crystal	space group	system	method	remark	ΔE_f [eV]	observed
Pd	Fm-3m	neutral Pd vacancy, 27-atom cell, from the pure elements	GFN1-xTB (tight binding)	-	0.86	Pd (fcc, Fm-3m): vacancy formation energy 1.85 eV
Cu2GaAlO4	C2/m	neutral H interstitial, under +2.4% of biaxial strain in the (10-10) plane, 32-atom cell, from the pure elements	PBE+rVV10L	doubtful: it includes the strain energy of another functional's geometry	0.79	-
silicon(IV) oxide (SiO2)	P6322	neutral oxygen vacancy defect (site 1 of 2), 36-atom supercell, Si-rich conditions	PET-OMAD-S (machine-learned potential)	-	0.90	-
CGeSi2	P3m1	neutral silicon vacancy defect (site 3 of 6), relative to the pure elements, supercell of 36 atoms	PBEsol	doubtful	-1.96	-
ordered InAs0.5Sb0.5	P3m1	neutral indium vacancy defect (next to 3 As and 1 Sb), 36-atom supercell at +1% equibiaxial strain parallel to (0001), pure elements as reservoirs	PBE	doubtful	2.75	-
ordered In0.25Al0.75N	Cm	neutral aluminum vacancy defect (site 1 of 3), relative to the pure elements, supercell of 32 atoms	PET-OMat-S+D3(BJ) (machine-learned potential)	-	8.86	-
B4LaLuRh6	P6/mmm	neutral boron vacancy defect (site 2 of 2), relative to the pure elements, supercell of 36 atoms	r²SCAN	-	0.71	-
MoS2Te2W	P3m1	neutral molybdenum on the tellurium site (next to 3 Mo), relative to the pure elements, supercell of 24 atoms	LDA	doubtful: it includes the strain energy of another functional's geometry	4.29	-